Computed values

A substitutional manganese impurity at the vanadium site in Nb2VW (P4/mmm) (1 out of 8) was studied in MACE-MPA-0 (machine-learned potential) (remark: not the ground state), where its substitutional energy equals -0.4 eV.
Within N12, a substitutional indium impurity at the gallium site in GaAl2Sb3 (P2) (1 out of 4) (remark: doubtful: it includes the strain energy of another functional's geometry) is found to have a substitutional energy of 0.3 eV.
Within HSE06, Sc substituting for Zr (14-fold site) in Zr3Pt5 (P4/mmm) (1 in 12) (remark: doubtful) is found to have a substitutional energy of -0.1 eV.
Within r2SCAN+SOC, In substituting for Zn in ZnNi2Se4 (I41/amd) (1 in 4) (remark: doubtful: it includes the strain energy of another functional's geometry) is found to have a substitutional energy of 0.3 eV.
Within HSE06, a substitutional zinc impurity at the gallium site (site 2 of 3) in Y2IrPd3Ga4 (P-4m2) (1 out of 12) is found to have a substitutional energy of 0.4 eV.
Within PET-MAD-S 1.6 (machine-learned potential), Ga substituting for Al (next to 8 Al, 3 Mo and 1 W) in WMo2Al8 (C2/m) (1 in 24) is found to have a substitutional energy of 0.3 eV.
A substitutional mercury impurity at the indium site in wolframite InNbO4 (1 out of 4) was studied in r2SCAN, where its substitutional energy equals 5.4 eV.
Within r2SCAN, a substitutional magnesium impurity at the titanium site (site 2 of 3) in Ti4Mo3Al9 (P4/mmm) (1 out of 8) is found to have a substitutional energy of 1.0 eV.
A substitutional zinc impurity at the gallium site in LaPd2Ga (R-3m) (1 out of 8) was studied in r2SCAN, where its substitutional energy equals 0.4 eV.
Within PET-OMat-S (machine-learned potential), a substitutional cobalt impurity at the silicon site in Mn5Si3-type Zr5Si3 (P63/mcm) (1 out of 12) is found to have a substitutional energy of 2.3 eV.
A substitutional lead impurity at the antimony site in InSbO3 (R3m) (1 out of 7) was studied in MACE-MPA-0 (machine-learned potential), where its substitutional energy equals 0.9 eV.
A substitutional gallium impurity at the zinc site (site 2 of 4) in Hg2Zn2S3Te (Pm) (1 out of 8) was studied in PBEsol, where its substitutional energy equals 0.7 eV.